First-principles data

Formula & Symmetry & Case & Functional & Remark & Result \\
\hline
V_Ga + 2 H near the Al$_{2}$SiO$_{5}$/GaN(0001) interface & - & 3.5 Å deep in GaN, interface 1, Ga-face (0001) GaN/Al$_{2}$SiO$_{5}$ & DFT-HSE06 & one site in one model; includes a wider rearrangement of the stack; an unsure charge correction; this method missed its lab check & (+5/+4) charge transition level above the VBM of GaN 0.18 eV; (+4/+3) charge transition level above the VBM of GaN 0.77 eV; (+3/0) charge transition level above the VBM of GaN 1.31 eV; (+3/-1) charge transition level above the VBM of GaN 1.31 eV \\
an extra Mg atom in amorphous Ti35Al15N50 & - & relaxed from the largest voids, mean over sites & DFT-r2SCAN & this method missed its lab check; a learned potential made the glass; an estimate, as the glass settled further at some sites; single hops understate the barrier to diffusion & insertion energy at the transition state of the easiest hop, with respect to bulk Mg 1.60 eV \\
O$_{2}$(ads) on clean Ni(100) & - & undissociated, 1.04 molecules/nm² & rev-vdW-DF2 & the same calculation in r2SCAN+rVV10 missed its lab check; at best metastable, as a reacted form is lower in r2SCAN+rVV10 & adsorbate binding energy E$_{b}$ (more negative = stronger binding) -1.05 eV \\
Ru(EtCp) adsorbed on Ru(10-15) precovered with 11.8 O per nm² & - & slab cell with a surface area of 1.35 nm² & RPBE//rev-vdW-DF2 & the same calculation in rev-vdW-DF2 missed its lab check on clean surfaces; the search may have missed a lower arrangement of the layer & formation energy relative to Ru(s), CH$_{4}$(g) and H$_{2}$(g) 7.95 eV \\
α-cristobalite SiO2(101) with 4.9 single silanols per nm² & - & band of the antisymmetric N-H stretch of NH2 bonded to Hf (one mode per cell) at the reacting site after the step O-HfBr3* + NH3 → O-HfBr2(NH2)* + HBr (earlier: HfBr4 binds at O-H and loses Br as HBr), 1.6 nm² cell & HSE06-D3(BJ) & such values missed their lab check in r2SCAN+rVV10; the product may have lower forms & harmonic vibrational frequency 3616 1/cm \\
a-InGaZnO (In:Ga:Zn = 1:1:4) & - & O atom (of a hydroxyl; neighbours Zn at 2.03 Å (which has 5 O), Zn at 2.06 Å (4 O), In at 2.33 Å (6 O); H at 0.997 Å; 1.0 Å from the defect) at interstitial H (charge +1; as a hydroxyl; nearest metals Zn at 2.4 Å, In at 2.5 Å, Zn at 2.5 Å, In at 2.6 Å and Zn at 2.7 Å) & r2SCAN with a full core hole & such values missed their lab check; a learned potential made the glass; includes a lasting rearrangement of the glass & E$_{onset}$(with defect) − E$_{onset}$(without defect) for the same atom's O K-edge absorption 1.84 eV; O K-edge XAS centroid shift vs. the same atom in the defect-free structure 0.75 eV \\
antiferrodistortive strontium titanium oxide & - & rhodium at the titanium position, charge 0, spin 1/2, about C1 symmetry, nucleus: O with 1 Rh at 1.93 Å, 1 Ti at 2.02 Å and 3 Sr at 2.65 to 2.75 Å, 1.93 Å from the atom with the most spin & DFT-HSE06 & some of the distortion may be the host's own & principal component of A(¹⁷O) with the smallest absolute value 8.99 MHz; intermediate-magnitude principal value of the ¹⁷O hyperfine tensor 10.4 MHz; ¹⁷O principal hyperfine coupling constant (largest in magnitude) -42.9 MHz; A$_{iso}$^core(¹⁷O) 14.0 MHz \\
O vacancy holding two H in amorphous In-Ga-Zn oxide (In:Ga:Zn = 1:3:6) & - & site-averaged & DD-PBE0 & a learned potential made the glass; not checked against measurements; a larger cell would probably lower r2SCAN's barrier at some sites & lowest single-step barrier for H$_{2}$ formation from two metal-bound H atoms in charge state 0 1.29 eV \\
Sn-doped m-HfO$_{2}$ (P21/c), 6.25 cat% Sn & - & film constrained in plane to the (001) net of the polar phase, biaxially strained by 0%, own lowest-energy orientation, alloy modeled by one Hf$_{30}$Sn$_{2}$O$_{64}$ SQS & HSE06 on r2SCAN+rVV10 geometries & not checked against measurements & calculated bandgap (counting any defect levels) 5.47 eV \\
a-InGaZnO (In:Ga:Zn = 1:3:2) & - & Zn atom (bonded to 4 O; 2.63 Å from the defect) at interstitial H (charge +1; as a hydroxyl; nearest metals Ga at 2.4 Å, Zn at 2.6 Å, In at 3.0 Å, Ga at 3.1 Å and Zn at 3.3 Å) & DFT-r2SCAN & not checked against measurements; a learned potential made the glass; without the cell's charged background, about 0.2 eV higher per unit of positive charge; with the core hole its sign may differ & initial-state Zn 1s core-level binding energy shift relative to the Zn average in the defect-free film 0.13 eV; initial-state Zn 1s core-level shift (CLS) from the same atom's binding energy in the pristine structure 0.21 eV \\
inward transport of O at the Al-terminated γ-TiAl(110) surface & - & indices of the four-atom cell, the most weakly bound atom of an adsorbed layer of 10.2 O atoms/nm² (7 per cell), with the others left on the surface, from its most stable site up to 2.15 Å deep to that 2.15 to 5 Å deep & rev-vdW-DF2 + harmonic transition-state theory & not checked against measurements; metastable, as a structure with another adatom moved lies lower & decadic logarithm of the 200 °C rate coefficient in s⁻¹ -0.3; decadic logarithm of the 300 °C rate coefficient in s⁻¹ 2.0; decadic logarithm of the 400 °C rate coefficient in s⁻¹ 3.6 \\
amorphous Ga2O3 & - & H atom (neighbours Ga at 1.55 Å (which has 4 O); nearest O at 2.52 and 2.56 Å) at an O vacancy with one H 3.0 Å away (charge 0; as H on metal; the missing O was bonded to 3 Ga; the metals nearest to the vacant site are Ga at 1.2 Å, Ga at 1.8 Å, Ga at 2.5 Å, Ga at 3.1 Å and Ga at 3.2 Å) & HSE06 on r2SCAN geometries & not checked against measurements; a learned potential made the glass; this form is never the stable one in HSE06 & A$_{iso}$(¹H) 15.1 MHz; ¹H hyperfine interaction along the principal axis of weakest coupling 12.7 MHz; intermediate-magnitude principal value of the ¹H hyperfine tensor 13.9 MHz; strongest principal hyperfine coupling to the hydrogen-1 nucleus 18.7 MHz \\
cubic indium sesquioxide & - & molybdenum at the indium position adjacent to fluorine at an interstitial site, charge 0, spin 1, on the In site with 6 O at a mean 2.19 Å, about C1 symmetry, nucleus: Mo with 6 O at 1.96 to 2.17 Å and 1 F at 2.07 Å, part of the defect and with the most spin & DFT-HSE06 & transition-metal guests' couplings missed their lab check; the orbital term is left out, and may be large & ⁹⁵Mo Fermi-contact hyperfine constant 89.9 MHz; anisotropic ⁹⁵Mo hyperfine constant b (A∥ = a + 2b) -11.2 MHz \\
CuAl2 & I4/mcm & randomly placed Pt atoms on Cu sites, 2.9 per 100 lattice sites, or 9% of the Cu sites & DFT-PBEsol & - & electronic density of states at the Fermi energy, N(E$_{F}$) 0.34 states/(eV atom) \\
GaF$_{3}$(01$\bar{1}$2) (5-fold-coordinated site) & - & reaction Ga* + NMe3(g) → Ga(NMe3)* at a top Ga atom (originally bonded to 5 F), 2.01 nm² slab cell & HSE06-D3(BJ)//r2SCAN+rVV10 & not checked against measurements & reaction energy ΔE for taking up the ligand -1.86 eV \\
diamond cubic Si & Fd-3m & Pt on Si's site next to interstitial C, net spin 1 μB at charge +1 and 0 μB at charge 0, in a metastable form at charge 0 & DFT-r2SCAN & the same atoms are lower as another defect; a lower electronic state was found; such values missed their lab check & E(q = +1, R$_{eq}$ of q = 0) − E(q = +1, R$_{eq}$ of q = +1) 0.07 eV; Huang–Rhys factor S for relaxation in charge state +1 from the geometry of charge state 0 2.6; effective mode energy in charge state +1, one-dimensional +1/0 configuration coordinate 26 meV; E(q = 0, R$_{eq}$ of q = +1) − E(q = 0, R$_{eq}$ of q = 0) 0.07 eV; Huang–Rhys factor S for relaxation in charge state 0 from the geometry of charge state +1 2.5; effective mode energy in charge state 0, one-dimensional +1/0 configuration coordinate 26 meV \\